Calculated properties

PET-OMat-S (machine-learned potential) gives CrCo4 [I4/m] a formation energy per atom of 0.06 eV per atom.

BLYP gives Li2MgBrCl3 [Amm2] (remark: doubtful) a harmonic average of the effective mass of holes over crystal directions of 0.955 m_e.

PBEsol gives C54-TiSi2 ((100) plane strained biaxially by -0.8%) an electron-phonon coupling constant λ of 0.259 and an electronic mean free path ℓ at 300 K of 13.26 nm.

LDA predicts that KInS2 [P3m1] has a conduction-band effective mass of 0.20 m_e.